r2SCAN predicts that Ca2Pt3Au3Al4 (space group #65) has an avg. distance from Au to its 8 NNs of 2.707 Å.